First-principles data

Compound  Symmetry  System  observed  Method  Remark  Result
Ti3Cu  P4/mmm  -  -  DFT (PBEsol)  -  bulk modulus K 128 GPa
Cd₅ZnSTe₅  P3m1  -  -  DD-RSH-CAM  -  calculated direct band gap 1.414 eV
3C-silicon carbide  -  shear strain of +0.75% between the [110] and [001] directions  unstrained SiC (cubic, F-43m): refractive index = 2.65 (at 589 nm)  HSE06+BSE  -  index of refraction n at a wavelength of 589 nm accounting for electron-hole attraction 2.741
Ba₂SrRuO₆  I4/m  -  -  DFT (PBEsol)  not the ground state  volume per atom 15 A^3/atom
Ge₂BiSbTe₅  Cm  -  -  DFT (r2SCAN)  without LO-TO splitting  highest-frequency Γ mode without LO–TO splitting 176 cm^-1
In₅P₄As  I-4m2  -  -  r2SCAN+rVV10  -  calculated direct band gap 0.787 eV
Hf₆NiGe₂  P-62m  uniaxial [0001] strain of -0.5%  -  hybrid DFT (HSE06)  -  density of electronic states g(E) within roughly 0.2 eV on either side of the Fermi level 0.549 states/eV per atom
C2BrNO  P-1  at 3 GPa  -  HSE06+D3  -  wavenumber of the lowest-lying optical phonon at the Brillouin zone centre (negative if imaginary) 49.70 cm^-1
MgZnSe₂  P-4m2  P = 3 GPa  -  hybrid DFT (HSE06)  -  calculated direct band gap 3.127 eV
chalcopyrite beryllium silicon nitride  I-42d  under biaxial strain of +1.5% in the (100) plane  -  hybrid DFT (HSE06)  -  calculated direct band gap 4.894 eV
Te₂O₃F₂  P-1  under biaxial strain of +2% in the (001) plane  -  HSE06+D3(BJ)  without LO-TO splitting  highest-frequency Γ mode without LO–TO splitting 768 cm^-1
BSi₂Sb  I-42d  -  -  DFT (PBEsol)  -  elastic constant C33 149.7 GPa; elastic constant C44 80.51 GPa; νH 0.232; aggregate compressional wave velocity VP 6.503 km/s; vt (polycrystal) 3.842 km/s; θD from elastic constants 480.9 K